crystal	symmetry	case	theory	remark	result
single hydrogen atom at an oxygen vacancy site in amorphous Ga-Sn-Zn oxide, cation ratio Ga:Sn:Zn = 1:2:4	-	-	HISS	a learned potential made the glass; not checked against measurements	standard deviation among sites of the lowest single-hop barrier for hydrogen hopping from a metal to a hydroxyl, charge state +1 0.68 eV; standard deviation over sites of the lowest single-hop migration barrier for H moving between metal atoms, charge state +1 0.88 eV
a-InGaZnO (In:Ga:Zn = 1:2:1)	-	O atom (bonded to 1 In and 2 Ga at 1.82 to 2.14 Å), pristine structure from quench run 8	r²SCAN with semicore states	such values missed their lab check; a learned potential made the glass	¹⁷O C_Q 4.54 MHz
a-InGaZnO (In:Ga:Zn = 3:1:1)	-	O atom (neighbours Ga at 1.88 Å (which has 4 O), Zn at 2.14 Å (4 O), In at 2.14 Å (5 O), In at 2.18 Å (6 O); 2.6 Å from the defect) at an O vacancy (charge 0; the missing O was bonded to 2 In and 2 Zn; nearest metals Zn at 1.4 Å, Zn at 1.5 Å, In at 2.4 Å, In at 2.6 Å and Zn at 3.6 Å)	r²SCAN ΔSCF	not checked against measurements; a learned potential made the glass	ΔE_B(O 1s) with respect to the pristine-film O average 0.47 eV
bare (110) surface of rutile SnO₂	-	etch step *Sn + *OH + HBr(g) → *Sn-Br + H2O(g) (HBr turning OH into H2O; once the site has reacted with 1 HBr), supercell cross-section 1.29 nm²	r²SCAN+rVV10	sensitive to the slab's thickness	change in supercell dipole along the outward surface normal, from the pre-reaction surface to the post-reaction surface free of gaseous products -0.27 e Å
gas-phase dissociation ZnCl2(SMe2) → ZnCl2 + Me2S	-	-	CCSD(T)//ωB97X-D3(BJ)	not checked against measurements	energy required to break the bond at T = 0 K 0.78 eV
GaP (F-43m) with Te on 1.56% of the P sites (3.9×10²⁰ cm⁻³)	-	periodic array of neutral dopants, at the undoped r2SCAN lattice, no spin-orbit coupling	r²SCAN	not checked against measurements	VBM shift upon doping, with host-core alignment -0.016 eV; valence-band-edge spectral weight after doping 99 %; projection of the VBM state onto Te 1.5 %; E_C(doped) − E_C(undoped) with the host cores aligned -0.038 eV; spectral weight retained by the conduction band edge 97 %; Te share of the CB edge 1.6 %
the reaction Al(Me-amd)Cl2* → Al(Me-amd)Cl* + Cl* on Al-terminated NiAl(100)	-	Me-amd: N,N'-dimethylacetamidinate	RPBE//rev-vdW-DF2	-	forward barrier E_a,fwd, referenced to the adsorbed reactant 0.47 eV; transition-state energy relative to the gas-phase reactant -1.04 eV
oxidative addition Ni(CO)₃(g) + HBr(g) → NiHBr(CO)₃(g)	-	-	ωB97X-D3(BJ)	-	molar reaction entropy Δ_rS at T = 298 K and p = 1 bar -140.0 J/(mol K); ΣZPE(products) − ΣZPE(reactants) 7.5 kJ mol⁻¹
antipolar o-HfO₂ (100) film (Pbca, freestanding, 6 cation layers thick)	-	indexed with a = 10.0 Å, b = 5.2 Å, c = 5.0 Å, coverage of 1 HCl per 26 Å² on each surface	HSE06 on r²SCAN+rVV10 geometries	not checked against measurements; the bare film is only metastable	ΔE per adsorbed HCl with respect to the clean film (negative when adsorption is favored) -1.917 eV
gaseous SiMe3(CH2tBu)	-	name: trimethyl(neopentyl)silane	G0W0@ωB97X-D3(BJ)//ωB97X-D3(BJ)	not checked against measurements	ionisation energy of occupied level 14, counted from the highest, degenerate levels grouped 21.8 eV; ionisation energy of occupied level 15, counted from the highest, degenerate levels grouped 22.2 eV; ionisation energy of occupied level 16, counted from the highest, degenerate levels grouped 23.0 eV; ionisation energy of occupied level 17, counted from the highest, degenerate levels grouped 25.6 eV
gaseous MoSF2	-	name: difluorosulfidomolybdenum	binary-encounter-Bethe (BEB) theory on G0W0 levels//ωB97X-D3(BJ)	not checked against measurements	total electron-impact ionization cross section at the peak 10.6 Å²; electron impact energy at maximum σ_ion 84 eV
Si–N bond-breaking reaction between OH⁻ and a cluster mimicking silicon nitride (Si(NH₂)(OH)₂-NH₂) under aqueous conditions	-	3 additional explicit water molecules, 1 M etchant, associative mechanism	LC-ωPBE-D3(BJ)/SMD//B3LYP-D4	this method missed its lab check	ΔG of adduct intermediate IM4 with respect to the separate reactants at 25 °C 8.0 kJ mol⁻¹; ΔG(isolated reactants → Si–N cleavage TS4) at 25 °C 12.3 kJ mol⁻¹
reconstructed amorphous Si₃N₄ with NH₂ and NH, plus 3.4 HCl per nm²	-	recoil ejection of Cl from the surface, kick along the outward normal to the Cl atom, which has no covalent bonds to the surface and lies 1.36 Å below the highest atom, 1.16 nm² cell at 0 K	r²SCAN	not checked against measurements; it's an ion on the surface but leaves neutral, so this includes moving an electron; a learned potential made the glass	E_removal (neutral Cl to infinite separation, unrelaxed) 5.31 eV
H-capped In₀.₅Ga₀.₅P(001)-(2×2)	-	band of the bend of PH bonded to Ga, In and P (the higher in wavenumber of 2 such; one mode per cell) at the reacting site before the step Zn(CH3)2(g) + H* → ZnCH3* + CH4(g) (at a surface P atom; with one H on each dimer), supercell cross-section 1.3 nm²	PBEsol	-	ω_harm 717 1/cm
AbC/CbA-stacked PtSSe over PtSe₂ (S, Pt and Se planes from the bottom up)	-	atomic planes listed from the bottom, A/B/C for anions, layers strained to share one in-plane unit cell	rev-vdW-DF2	not checked against measurements	electrostatic potential step Δφ across the slab (vacuum above minus below) 574.5 mV
reaction O2* → 2 O* on Ru(10-15) precovered with 2.2 tmm per nm²	-	1.35 nm² cell, tmm: trimethylenemethane	optB88-vdW//rev-vdW-DF2	the same calculation in rev-vdW-DF2 missed its lab check on clean surfaces' barriers; counts from the reactant's rearranged layer; the search may have missed a lower arrangement of the layer; any barrier to entering the layer is left out; no saddle was found on the path	apparent barrier along the proposed path, referenced to the gas-phase reactant -3.07 eV
A-type lanthanum sesquioxide	-	Sn on the La site, μ_tot(q = -1) = 0 μB, μ_tot(q = -2) = 1 μB, q = -1 in a metastable atomic configuration	DD-r²SCAN + one-dimensional multiphonon theory with HSE06 coupling	one charge is never the lowest (negative U); one vibration describes it poorly; from an extrapolated curve; such values missed their lab check badly, and real capture can be far faster	electron capture cross section by direct multiphonon emission at room temperature for the defect in charge state -1 3.6e-19 cm²
cubic yttrium sesquioxide	Ia3̄, no. 206	interstitial O complexed with Ge on the Y site, charge 0, spin 1/2, on the Y site with 6 O at a mean 2.28 Å, about C1 symmetry, nucleus: O with 4 Y at 2.24 to 2.38 Å and 1 O at 2.56 Å, 2.56 Å from the atom with the most spin	HSE06	this charge is never the stable one	¹⁷O HFC principal value A_ii (lowest in magnitude) -6.32 MHz; intermediate-magnitude principal value of the ¹⁷O hyperfine tensor -6.48 MHz; ¹⁷O principal hyperfine coupling constant (largest in magnitude) -28.5 MHz; core correction A_1c to the ¹⁷O Fermi-contact hyperfine coupling 5.95 MHz
SiO₂/Si₀.₅Ge₀.₅(001) strained to Si	-	O atom (bonded to 2 Si at 1.64 to 1.66 Å with an angle of 161°; 2.6 Å from the defect's centre; 2.9 Å into the amorphous SiO2 from the interface) at an O vacancy (charge 0; 2.2 Å into the amorphous SiO2 from the interface) in a stack	HSE06 ΔSCF	atoms' shifts narrowly missed their lab check; one small model of the interface; the alloy is an ordered stand-in	ΔE_B(O 1s) relative to the same atom in the defect-free system -0.31 eV
Ta₂N (tantalum heminitride)	P3̄1m, no. 162	Sᵢ migration, S sits on an N site and kicks that N out at equilibrium, highest saddle for migration in the (001) plane, coordination 6 Ta, 2 N, off-site Ta host atoms	r²SCAN	rough, from a coarse k-mesh	V_rel 14.6 Å^3
gas-phase ligand-exchange reaction TiF₄ + TiCl₄ → TiClF₃ + TiCl₃F	-	-	CCSD(T)//ωB97X-D3(BJ)	not checked against measurements; DFT didn't confirm the whole path; its basis overbinds saddles with such heavy atoms, so the barrier is probably too low	ΔH_TS (298 K, singlet, step 1 of 2, vs. separated reactants) -9.3 kJ mol⁻¹
4H-carborundum	-	Si antisite on the C site complexed with Mg on the Si site, Si at the h site, C at the k site, total moment 2 μB for q = +2 and 1 μB for q = +1, metastable geometry for q = +2	HSE06	it has rearranged away from the named sites; one charge is never the lowest (negative U); such values missed their lab check	photoluminescence linewidth at 0 K for recombination of a conduction-band electron with the defect in charge state +2 0.39 eV
SiCl₄ adsorbed on Si-terminated TaSi₂(101̄2) precovered with 7.9 Cl per nm²	-	cell cross-section 1.53 nm^2	optB88-vdW//rev-vdW-DF2	the same calculation in rev-vdW-DF2 missed its lab check on clean surfaces; the surface itself rearranges; the layer rearranges into a lower form than its reference; may include a further rebuilding of the surface	adsorption energy ΔE_ads (exothermic negative) -0.51 eV; shift in adsorption energy vs. the clean surface (positive if weaker) 0.02 eV
ZrSiO₄ (zirconium(IV) silicate)	I4₁/amd, no. 141	C on the Zr site	DD-RSH-CAM	-	d_NN(C–O) at q = 0 1.26 angstrom; C off-site displacement, q = 0 1.49 angstrom; d_NN(C–O) at q = -1 1.36 angstrom; C off-site displacement, q = -1 1.20 angstrom; d_NN(C–O) at q = -2 1.19 angstrom; C off-site displacement, q = -2 0.84 angstrom